First-principles data

At the r²SCAN level, tetragonal Sr2Y2Sn2O (I4/mmm, No. 139) shows an electronic density of states N(EF) with SO coupling of 0.06 per eV per atom.
According to r²SCAN, monoclinic CsH2PO4 (P21, No. 4) has a second-order elastic constant C44 of 9.9 GPa, a second-order elastic constant C55 of 5.1 GPa, a second-order elastic constant C66 of 9.1 GPa, a second-order elastic constant C15 of 3.9 GPa, a second-order elastic constant C25 of 0.1 GPa and a second-order elastic constant C35 of 3.6 GPa.
According to r²SCAN, monoclinic Sr2ZnRhO6 (P21/c, No. 14) has an energy separation to the next valence band of the same spin of 0.00 eV.
At the r²SCAN+U shifted to the HSE06 gap level, orthorhombic YCo2CmO6 (Pmc21, No. 26) shows a long-wavelength index of refraction of 2.39, an optical dielectric constant of 5.70, an index of refraction at 589 nm of 2.52, an optical birefringence (λ → ∞) of 0.032, a birefringence Δn at 589 nm of 0.040 and an energy at which direct absorption first reaches 1 per micrometre of 2.88 eV.